According to HSE, Hg substituting for Cd in Fr2CdSe2 [Ibam] (1 in 6) has a calculated widest gap near the Fermi level of 2.307 eV and a calculated gap between filled and empty levels of 2.307 eV.